According to r2SCAN+D4, ordered KI0.25Cl0.75 (Pm-3m, cubic) has a bulk modulus of 17 GPa.
According to GGA-PBEsol, Hf1 N4 Ti2 Zr1 (P4mm, tetragonal) has a bulk modulus of 274 GPa.
At the r²SCAN level, Al1 Ga1 N3 Sc1 (P3m1, trigonal) shows a bulk modulus of 238 GPa.
According to GGA-PBEsol, Al2PSb (P-4m2) (-0.75% uniaxial strain along [001]) has a bulk modulus of 68 GPa.